Computed values

According to HSE06 ΔSCF on r2SCAN+rVV10 geometries, a surface Hf atom (bonded to 6 O, and to F of the adsorbate; 1.6 Å below the adsorbate-free surface's top heavy atom) beside reacted HF (split into F (on Hf) and H (on N)) on HfO2(001) (monoclinic, aminated, 3.8 bridging NH2 + 3.8 bridging OH per nm²) (surface coverage 0.95 nm⁻²) (remark: its lab check passed, but had no case like this; the surface is metastable, as it has a lower form; its calibration, in a metal, may not carry over; other products may be lower; less sure for a transition metal in a compound) has a BE(Hf 4f7/2) relative to E_vac of the surface prior to adsorption (single-line experimental calibration) of 21.03 eV.

According to HSE06 ΔSCF on r2SCAN+rVV10 geometries, a Hf atom (in C4H13HfN2O; bonded to O and 2 N, and to 2 O of the surface) of the adsorbed product of the step O-Hf(NMe2)3* + H2O → O-Hf(NMe2)2(OH)* + HNMe2 (earlier: Hf(NMe2)4 binds at O-H and loses NMe2 as HNMe2) on InGaZnO4 (amorphous, 6.9 surface OH per nm²) (surface coverage 0.86 nm⁻²) (remark: its lab check passed, but had no case like this; one small patch, and a learned potential made the glass; the surface is metastable, as it has a lower form; its calibration, in a metal, may not carry over; the product may have lower forms; less sure for a transition metal in a compound) has a BE(Hf 4f7/2) relative to E_vac of the surface prior to adsorption (single-line experimental calibration) of 20.72 eV.

At the PBEsol ΔSCF on r2SCAN+rVV10 geometries level, a Hf atom (in a molecule with no bond to the surface; bonded to O and 11 C) of intact adsorbed Hf(MeCp)2Me(OMe) on β-Si3N4(0001) surface with 6.0 NH2 and 6.0 NH groups per nm² (surface coverage 0.67 nm⁻²) (remark: its lab check passed, but had no case like this; its calibration, in a metal, may not carry over; less sure for a transition metal in a compound) shows a BE(Hf 4f7/2) relative to E_vac of the surface prior to adsorption (single-line experimental calibration) of 19.63 eV.

According to HSE06 ΔSCF on r2SCAN+rVV10 geometries, a Hf atom (bonded to 4 O, and to 2 O of the surface) of intact adsorbed Hf(OMe)4 on OH-terminated m-ZrO2(-111) (4.5 bridging OH nm⁻²) (surface coverage 0.75 nm⁻²) (remark: its lab check passed, but had no case like this; its calibration, in a metal, may not carry over; a bond of the surface opens; less sure for a transition metal in a compound) has a BE(Hf 4f7/2) relative to E_vac of the surface prior to adsorption (single-line experimental calibration) of 20.92 eV.

According to r2SCAN ΔSCF on r2SCAN+rVV10 geometries, a Hf atom (bonded to 4 N, and to O of the surface) of intact adsorbed Hf(NEtMe)4 on F/a-SiO2 at 4.1 F atoms nm⁻² (surface coverage 0.69 nm⁻²) (remark: its lab check passed, but had no case like this; one small patch, and a learned potential made the glass; the surface is metastable, as it has a lower form; its calibration, in a metal, may not carry over; less sure for a transition metal in a compound) has a BE(Hf 4f7/2) relative to E_vac of the surface prior to adsorption (single-line experimental calibration) of 21.23 eV.

According to r2SCAN ΔSCF on r2SCAN+rVV10 geometries, a Hf atom (bonded to 4 Cl, and to 2 N of the surface) of intact adsorbed HfCl4 on TiN(111) with NH adsorbed at 100% of the lattice positions that the next N atoms would occupy (surface coverage 1.08 nm⁻²) (remark: its lab check passed, but had no case like this; an idealized termination; its calibration, in a metal, may not carry over; less sure for a transition metal in a compound) has a Hf 4f7/2 BE (vs. E_F, one-point calibration to experiment) of 16.65 eV.

According to r2SCAN ΔSCF on r2SCAN+rVV10 geometries, a Hf atom (bonded to 4 I, and to Ge of the surface) of intact adsorbed HfI4 on adsorbate-free Ge(100) with buckled Ge-Ge dimers in a p(2×2) arrangement (surface coverage 0.78 nm⁻²) (remark: its lab check passed, but had no case like this; its calibration, in a metal, may not carry over; less sure, as electrons probably drifted into a level that the hole pulls down; less sure for a transition metal in a compound) has a BE(Hf 4f7/2) relative to E_vac of the surface prior to adsorption (single-line experimental calibration) of 21.50 eV.